Calculated properties

Compound; System; Method; Remark; C 1s core-level shift relative to C bonded to 3 H and one N in gas-phase Hf(NEtMe)4 [eV]
α-cristobalite SiO2(101) surface with 4.9 single silanol groups per nm²; "C atom (in C6H17HfN2O2; bonded to 3 H and N; one of 2 alike) of the adsorbed product of the step O-Hf(NEtMe)3* + H2O2 → O-Hf(NEtMe)2(OOH)* + HNEtMe (earlier: Hf(NEtMe)4 binds at O-H and loses NEtMe as HNEtMe), 0.61 nm⁻² coverage"; HSE06 ΔSCF on r2SCAN+rVV10 geometries; "not checked against measurements; the product may have lower forms"; -0.12